DFT results

With r²SCAN+rVV10, we obtain for WCl5 adsorbed on a full inhibitor layer of butanethiol (bound by BuSH → C4H9S* + ½ H2; 6.1 per nm²) on bare tungsten(110) (1.48 nm² cell) (remark: not checked against measurements; the adsorbed precursor is ionized, so this holds only at about one per cell) a molecular adsorption energy (negative if bound) of -1.18 eV.
Calculations on the reaction Al(iBu)3 → AlC8H18* + C4H8* + H* (in which further bonds part too; Al(iBu)3 = triisobutylaluminium) on bare copper(111) (1.48 nm² cell) with r²SCAN+rVV10 yield a dTS(C–H) of the bond cleaved in the reaction of 1.76 Å, a lower bound on the imaginary frequency of the transition state of 729 cm⁻¹ and a ZPE contribution to the energy of the transition state measured from the separated reactants of -0.28 eV.
With transition-state theory on rev-vdW-DF2//r²SCAN+rVV10, we obtain for the reaction O-H* + Ru(tmm)(CO)3 → O-Ru(CO)3(tmm·H)* (Ru(tmm)(CO)3 = tricarbonyl(trimethylenemethane)ruthenium) on α-cristobalite SiO2(101) with 4.9 Q³ silanols per nm² (1.63 nm² cell, gas at 10 Pa) (remark: this method missed its lab check on sticking probabilities; the product can fall back, so it assumes a further step that takes 1 s; the saddle may be that of another motion) a log10 of the site-normalized net reaction rate in s⁻¹ at 150 °C, with competing channels neglected of -9.2, a log10 of the site-normalized net reaction rate in s⁻¹ at 250 °C, with competing channels neglected of -9.9, a log10 of the site-normalized net reaction rate in s⁻¹ at 350 °C, with competing channels neglected of -10.6 and a log10 of the site-normalized net reaction rate in s⁻¹ at 450 °C, with competing channels neglected of -11.0.
Calculations on the reaction O-H* + InMe3 → O-InMe2* + CH4 (InMe3 = trimethylindium) at a full inhibitor layer of butanethiol (bound by BuSH + OH* → C4H9S* + H2O; 3.3 per nm²), less one molecule per cell, on amorphous HfO2 with 6.7 OH per nm² (1.19 nm² cell) with r²SCAN+rVV10 (remark: one patch of a glass that a learned potential made) yield a r‡(H–C) for the reacting atoms of 1.51 Å, a r‡(In–O) for the reacting atoms of 2.75 Å, a r‡(O–H) for the reacting atoms of 1.15 Å and a r‡(In–C) for the reacting atoms of 2.44 Å.
Calculations on the reaction MoOF3* + H2 → MoHF3(OH)* on AlN(0001) (3 NH2 + 1 NH3 on every four surface Al atoms) with the surface product of N-H* + MoOF4 → N-MoOF3* + HF (1.00 nm² cell) with r²SCAN+rVV10 (remark: the polar slab has an unscreened field; the precursor's own reaction is doubtful; the reference surface relaxed to a lower form) yield a r(H–O) for the bond formed, product structure of 0.97 Å and a r(Mo–H) for the bond formed, product structure of 1.66 Å.
Calculations on H2 adsorbed on amorphous Si3N4 with 4.3 NH2 and 4.3 NH per nm², carrying the product of N-H* + MoO2(acac)2 → N-MoO2(acac)* + Hacac (2.33 nm² cell, gas at 10 Pa) with transition-state theory on r²SCAN+rVV10 (remark: not checked against measurements; one patch of a glass that a learned potential made; the precursor's own reaction is doubtful; the reference surface relaxed to a lower form; the slab has a lower form) yield a log10 θ_mol,eq (fractional, non-reactive) at 250 °C of -7.4.
Calculations on the reaction C6H15O3Si* → C6H14O3Si + H* at a full inhibitor layer of trimethoxy(propyl)silane (bound by Si(nPr)(OMe)3 → SiC6H15O3* + ½ H2; 1.9 per nm²) on bare ruthenium(0001) (1.57 nm² cell) with transition-state theory on rev-vdW-DF2//r²SCAN+rVV10 (remark: r2SCAN+rVV10 missed its lab check on layers' densities and losses) yield an Arrhenius activation energy Ea,f of the forward step, T = 250 °C of 0.56 eV, a log10 of the forward rate constant in s⁻¹ at 250 °C of 7.9, a log kb (base 10, backward reaction, s⁻¹) at 250 °C of 6.2, an Arrhenius activation energy for product desorption into the gas phase at 250 °C of 1.71 eV and a log10 of the first-order rate constant for desorption of the gaseous product in s⁻¹ at 250 °C of 5.2.
With r²SCAN+rVV10, we obtain for the reaction C2H3O2* → C2H2O + HO* at a full inhibitor layer of acetic acid (bound by AcOH → C2H3O2* + ½ H2; 7.2 per nm²) on bare platinum(111) (1.67 nm² cell) (remark: the saddle may be that of another motion) a dTS(C–O) of the bond cleaved in the reaction of 2.86 Å and a lower bound on the imaginary frequency of the transition state of 472 cm⁻¹.
With transition-state theory on r²SCAN+rVV10, we obtain for the reaction [C11H19O2]* + Ru(EtCp)2 → EtCp* + [C11H19O2]Ru(EtCp)* (Ru(EtCp)2 = bis(ethylcyclopentadienyl)ruthenium) at a full inhibitor layer of 2,2,6,6-tetramethyl-3,5-heptanedione (enol) (bound by Hthd → C11H19O2* + ½ H2; 1.7 per nm²) on clean TiN (100) facet (1.78 nm² cell, gas at 10 Pa) (remark: not checked against measurements; from a constrained structure, not a true saddle; its electronic state is in doubt; the final products' energy is unknown; with estimated vibrations) a log10 of the site-normalized net reaction rate in s⁻¹ at 150 °C, with competing channels neglected of -66.8, a log10 of the site-normalized net reaction rate in s⁻¹ at 250 °C, with competing channels neglected of -54.2 and a log10 of the site-normalized net reaction rate in s⁻¹ at 350 °C, with competing channels neglected of -45.7.
With optB88-vdW//r²SCAN+rVV10, we obtain for the reaction Si-H* + Hf(NEtMe)4 → Si-NEtMe* + HfH(NEtMe)3 (Hf(NEtMe)4 = tetrakis(ethylmethylamido)hafnium) on Si(110):H with one Si–H bond per top-layer atom (1.25 nm² cell) (remark: r2SCAN+rVV10 missed its lab check on barriers; crowded by its periodic images; from a constrained structure, not a true saddle) an activation energy Ea referenced to the adsorbed state of 1.51 eV.
Calculations on the initial uptake of RuO4 with no inhibitor on bare Ru(0001) versus α-cristobalite SiO2(101) with 4.9 OCH3 per nm² (precursor at 10 Pa) with transition-state theory on r²SCAN+rVV10 (no better than guessing on published processes) (remark: this method missed its lab check on sticking probabilities; first steps on ideal surfaces, not a film's selectivity; this approach missed its lab check on selectivity; uptake on Ru(0001) may be too high) yield a log10 of the uptake rate on Ru(0001) over that on methoxylated cristobalite (150 °C) of 9.3, a log10 of the uptake rate on Ru(0001) over that on methoxylated cristobalite (250 °C) of 8.4 and a log10 of the uptake rate on Ru(0001) over that on methoxylated cristobalite (350 °C) of 7.7.
Calculations on the reaction O-H* + Ru(dmbd)(CO)3 → O-Ru(CO)3(dmbd·H)* (Ru(dmbd)(CO)3 = tricarbonyl(2,3-dimethylbutadiene)ruthenium) on hydroxylated rutile SnO2 (110) slab with 4.7 terminal OH/nm² and 4.7 bridging OH/nm² (1.29 nm² cell) with r²SCAN+rVV10 (remark: not checked against measurements; other bonds change too; sensitive to the slab's thickness) yield an energy of the adsorbed products relative to the separated reactants of -0.42 eV.